DFT results

* W2GaC in P63/mmc, No. 194: SevenNet-0 (machine-learned potential) atomic volume 13.4 Å³/atom
* ZrGa2-type TiAl2, (100) biaxial strain, ε = +0.75%: HSE electronic density of states near the Fermi level (within about 0.2 eV) 0.299 states/eV per atom, energy relative to the unstrained structure 1.272 meV atom⁻¹, average in-plane stress (tensile positive) 1.766 GPa
* Li2TlCl5 in I4mm: r²SCAN (remark: doubtful: two programs disagree under PBEsol) atomic volume 36.9 Å³/atom
* TiIrCoPt in F-43m, No. 216: RPA@PBEsol (remark: doubtful: it includes the strain energy of another functional's geometry) heat of formation -0.25 eV per atom
* HfNiC2 in P4/nmm: r²SCAN incompressibility 248 GPa
* cubic Laves phase UIr2: r²SCAN (remark: doubtful) heat of formation -0.67 eV per atom
* Pt2Li in Fd-3m, No. 227: HSE calculated bandgap energy 0.00 eV
* In2GaTeSe2 in Cm, No. 8, -3% strain along [100], no Poisson relaxation: N12 calculated bandgap energy 0.71 eV
* ordered Mg0.75Zn0.25S0.25Te0.25Se0.5 in Amm2, No. 38: HSE me* 0.21 m_e
* In2Au2Sn3 in I4/mmm: MS1 electronic density of states near the Fermi level (within about 0.2 eV) 0.405 states/eV per atom
* BaLaNiSbO6 in Cm: r²SCAN (remark: doubtful) me* 1.06 m_e
* FeCo4Sn5 in P4/mmm: GGA-PBEsol net magnetization 0.37 μB per atom